Calculated properties

We ran RPBE//r2SCAN+rVV10 on the reaction AlHMe2 → AlMe2* + H* (dissociative adsorption) on unpassivated Cu(111) surface (lateral cell area of 0.88 nm²) (remark: not checked against measurements) and found that its precursor-state adsorption energy before reaction (negative = bound) is -0.57 eV and its reaction energy relative to the separated reactants is -0.70 eV.
When an In atom (bonded to 5 O; 3.17 Å from the defect) at interstitial H (charge -1; as H on metal; nearest metals In at 1.8 Å, Zn at 2.2 Å, In at 2.8 Å, In at 3.2 Å and In at 3.2 Å) in amorphous oxide with a metal composition of In:Ga:Zn = 10:1:1 is calculated with LAK on r2SCAN geometries (remark: such values missed their lab check, which had only other elements; a learned potential made the glass; usually not the lowest form at this charge; includes a lasting rearrangement of the glass), the C_Q(¹¹⁵In) is 239 MHz.
When interstitial O in amorphous In-Ga oxide (In:Ga = 1:1) (at a site where it rests at charge 0 as a peroxide ion, with O bonded to Ga at 1.94 Å, In at 2.27 Å, and O bonded to Ga at 1.89 Å, Ga at 2.07 Å, Fermi level at the conduction band minimum, against ½O2) is calculated with HISS (remark: a learned potential made the glass; not checked against measurements, and a related check on crystals missed; one site in one model), the defect formation energy E^f[X^q] for q = 0 is 0.72 eV and the defect formation energy E^f[X^q] for q = -2 is -1.39 eV.
When a Zn atom (bonded to 5 O; 2.96 Å from the defect) at interstitial H (charge +1; as a hydroxyl; nearest metals Ga at 2.3 Å, Ga at 2.5 Å, Ga at 2.5 Å, Ga at 2.9 Å and Zn at 3.0 Å) in amorphous oxide with a metal composition of In:Ga:Zn = 2:3:1 is calculated with HSE06 on r2SCAN geometries (remark: such values missed their lab check; a learned potential made the glass; includes a lasting rearrangement of the glass), the ⁶⁷Zn quadrupolar coupling constant C_Q is -23.4 MHz.
We ran rev-vdW-DF2 on the band of the skeletal bend at C bonded to O and Ru (mixed with the skeletal bend at Ru bonded to seven C and O; the 3rd highest in wavenumber of 3 such; one mode per cell) at the reacting site before the step O-Ru(C5H5)(CO)2* + H2O → O-Ru(OH)(CO)2* + CpH (earlier: RuCpEt(CO)2 binds at O-H and loses Et as C2H6) on α-cristobalite SiO2(101) with 4.9 single silanols per nm² (1.6 nm² cell) (remark: such values missed their lab check in r2SCAN+rVV10) and found that its ω_harm is 435 cm^-1.
When gaseous Rh(CH3)4F2 is calculated with ωB97M-V//ωB97X-D3(BJ) (remark: a species has a lower, rearranged form), the lowest-energy spin multiplicity is 2.
We ran RPBE//rev-vdW-DF2 on RuF5 on RuAl(100) with Al termination and an H precoverage of 14.9 per nm² (lateral cell area: 1.07 nm²) (remark: the same calculation in rev-vdW-DF2 missed its lab check on clean surfaces; the layer rearranges into a higher form than its reference, and a lower one may exist) and found that its surface binding energy of the adsorbate, Eb (negative if bound) is -7.74 eV.
When an H atom (of a hydroxyl; nearest O at 1.033 and 1.46 Å; its O has Ga at 1.99 Å (which has 3 O), Zn at 2.01 Å (4 O), Zn at 2.08 Å (4 O)) at interstitial H (charge -1; as a hydroxyl; nearest metals Ga at 2.4 Å, Zn at 2.5 Å, Zn at 2.5 Å, Zn at 2.7 Å and Zn at 2.7 Å) in amorphous ternary oxide containing gallium and zinc in a mole ratio of 1 to 2 is calculated with LAK on r2SCAN geometries (remark: such values missed their lab check, which had only other elements; a learned potential made the glass; metals trap two of the electrons, and in HSE06 such forms are almost never as stable as charge +1; includes a lasting rearrangement of the glass), the quadrupolar coupling C_Q(²H) is 0.125 MHz and the EFG asymmetry parameter η is 0.10.
When an O atom (bonded to 1 H at 0.98 Å, 1 Si at 1.64 Å and 1 Hf at 2.30 Å; bonded to the added H; 0.7 Å into the amorphous SiO2 from the interface) at an O vacancy with added H (charge +3; 1.4 Å into the amorphous SiO2 from the interface) in a stack of (100)-oriented orthorhombic Hf0.5Zr0.5O2 on amorphous SiO2 is calculated with r2SCAN ΔSCF on HSE06 geometries (remark: atoms' shifts narrowly missed their lab check; one small model of the interface; the alloy is an ordered stand-in; includes a wider rearrangement of the stack; atoms move off their sites; the passivant doesn't stay bonded at the defect; includes this model's interface dipole), the O 1s CLS referenced to the mean line inside the orthorhombic Hf0.5Zr0.5O2 without the defect is 3.36 eV.
We ran r2SCAN with half a core hole on an O atom (neighbours Zn at 1.94 Å (which has 4 O), In at 2.10 Å (6 O), In at 2.29 Å (5 O), In at 2.34 Å (5 O)) in amorphous ternary oxide containing indium and zinc in a mole ratio of 5 to 1 (quenched structure 7 without defects, reorganized into a lower-energy form, spectrum broadened by 1 eV, energy scale aligned using the measured ZnO peak) (remark: such values missed their lab check; a learned potential made the glass) and found that its O K-edge onset energy (σ = 0.25 Mb) is 531.32 eV, its O K-edge absorption centroid position in the 528–548 eV window is 538.35 eV, its O K-edge XAS peak position (1st of 3 peaks) is 533.7 eV, its energy of the 2nd of 3 peaks in the O K-edge XANES is 537.8 eV and its O K-edge XANES peak position (peak 3 of 3) is 539.9 eV.
When VN (Fm-3m) (in tension along [111], other stresses relaxed) is calculated with r2SCAN (remark: in r2SCAN the structure is unstable, or nearly so, even before it's strained), the lateral strain ε_lat normal to the plane containing the load axis and [1-10] at 30% longitudinal tensile strain is -7.4 %, the lateral strain ε_lat normal to the plane containing the load axis and [1-10] at 32.5% longitudinal tensile strain is -7.8 %, the lateral strain ε_lat normal to the plane containing the load axis and [1-10] at 35% longitudinal tensile strain is -8.0 %, the lateral strain ε_lat normal to the plane containing the load axis and [1-10] at 37.5% longitudinal tensile strain is -8.2 %, the lateral strain ε_lat normal to the plane containing the load axis and [1-10] at 40% longitudinal tensile strain is -8.4 % and the lateral strain ε_lat normal to the plane containing the load axis and [1-10] at 42.5% longitudinal tensile strain is -8.6 %.
When an O atom (of a hydroxyl; neighbours In at 2.17 Å (which has 5 O), Zn at 2.25 Å (5 O), In at 2.37 Å (5 O); H at 0.973 Å; 0.97 Å from the defect) at an O vacancy holding two H (charge +2; as one H on metal and a hydroxyl; the missing O was bonded to 1 In and 2 Zn; nearest metals Zn at 1.9 Å, Zn at 2.0 Å, In at 2.2 Å, Zn at 2.7 Å and Zn at 3.1 Å) in amorphous In-Ga-Zn oxide (In:Ga:Zn = 5:1:6) is calculated with HSE06 on r2SCAN geometries (remark: such values missed their lab check; a learned potential made the glass; the sign means little, as η is near 1), the ¹⁷O C_Q is -6.09 MHz and the EFG asymmetry parameter η is 0.97.
When the titanium-lithium pair (Ti(Hf)–Li(i)) in monoclinic hafnia (charge state +1) is calculated with r2SCAN (remark: such values missed their lab check, which had only other elements), the initial-state Hf 4f BE shift vs. pristine bulk (one atom, 3.0 Å from defect center) is 0.22 eV, the initial-state Hf 4f BE shift vs. pristine bulk (one atom, 3.3 Å from defect center) is 0.34 eV, the initial-state Hf 4f BE shift vs. pristine bulk (one atom, 3.4 Å from defect center) is 0.21 eV, the initial-state Hf 4f BE shift vs. pristine bulk (one atom, 3.6 Å from defect center) is 0.35 eV and the initial-state Hf 4f BE shift vs. pristine bulk (one atom, 3.7 Å from defect center) is 0.26 eV.
When a vacancy of Ca in CaF2 (Fm-3m) (net spin 1 μB at charge +1 and 0 μB at charge 0) is calculated with r2SCAN (remark: a lower electronic state was found; one vibration describes it poorly; such values missed their lab check), the ħΩ (charge +1, +1/0 configuration coordinate) is 35 meV, the Huang–Rhys factor in charge state 0, starting from the geometry of charge state +1 is 84, the ħΩ (charge 0, +1/0 configuration coordinate) is 32 meV and the photoluminescence linewidth at 0 K for recombination of a conduction-band electron with the defect in charge state +1 is 0.78 eV.
When the reaction Hf* + 4 F* + 2 NMe3(g) → Hf vacancy + HfF4(NMe3)2(g) at a top Hf atom (originally bonded to 6 F; already out on the surface, 6.3 Å from its lattice site) on F-terminated m-HfO2(-111) (18.3 F nm⁻²) (restructured surface, 1.31 nm² supercell) is calculated with RPBE//r2SCAN+rVV10 (remark: not checked against measurements; the surface has many rebuilt forms, and lower ones may exist; the surface is metastable, as it has a lower form), the overall reaction energy per atom removed is 0.05 eV.
We ran a mean-field microkinetic model on r2SCAN+rVV10//rev-vdW-DF2 (worse than guessing on published processes) on thermal ALD of NiSi2 on Si-terminated NiSi2(111) using Ni(acac)2 followed by SiHCl3 and then H2 (doses: 10 Pa for 2 s then 100 Pa for 10 s then 100 Pa for 10 s, with 5 s purges, acac: acetylacetonate) (remark: this model missed its lab check; the model has no sink for the precursor's carbon, so any that stays limits growth; some by-products' volatility is assumed; saturation is unsure, as dense layers rebuild the surface; no growth of NiSi2, with solid SiO2 favoured; that may be false, as this functional puts deposition too far uphill) and found that its net Ni loading per cycle at T = 300 °C is 0.00 atoms/nm², its net Si loading per cycle at T = 300 °C is 0.033 atoms/nm², its net Ni loading per cycle at T = 400 °C is 0.017 atoms/nm² and its net Si loading per cycle at T = 400 °C is 0.034 atoms/nm².